At the r2SCAN level, a (100) thin film of LaIrSn3 (film thickness ~10 Å, plane indexed on the ordered lattice, Al replacing the outermost Sn atoms) shows a theoretical bandgap energy of 0.0 eV. According to HSE06, a La2Pd6Al(10-10) slab (P-3m1) (film 5.0 angstroms in thickness) has a theoretical bandgap energy of 0.0 eV. According to GW (G₀W₀@PBEsol), MgCd2SSe2 (Imm2) has a theoretical bandgap energy of 2.1 eV. According to HSEsol, a Ti2GeO6(110) slab (C2/c) (film 7.7 angstroms in thickness) has a theoretical bandgap energy of 5.3 eV. As measured, SnS2 (P-3m1) has a band gap of 2.27 eV (monolayer). According to HSE12s, a sheet of SnS2 (R-3m) (2 layers) has a theoretical bandgap energy of 2.4 eV. At the HISS level, a Ca2NH(11-20) slab (R-3m) (film 3.5 angstroms in thickness) shows a theoretical bandgap energy of 2.3 eV. According to LDA, a Sr2Pd2Ga(100) slab (Immm) (film 8.6 angstroms in thickness) has a theoretical bandgap energy of 0.0 eV. According to HSE06, a (100) thin film of Ti2MoAl3 (film thickness ~8 Å, plane indexed on the ordered lattice, Si replacing the outermost Al atoms) has a theoretical bandgap energy of 0.0 eV. According to r2SCAN, a La3Pd2Ag(11-20) slab (R-3c) (film 3.8 angstroms in thickness) has a theoretical bandgap energy of 0.0 eV. At the PBEsol level, a PbClBr(110) slab (Pnma) (film 3.9 angstroms in thickness) shows a theoretical bandgap energy of 2.9 eV. At the HSE06 level, Mg2HgZnSeS3 (Cm) shows a theoretical bandgap energy of 2.6 eV. According to HISS, a TaMoNiAl(110) slab (F-43m) (film 6.5 angstroms in thickness) has a theoretical bandgap energy of 0.0 eV.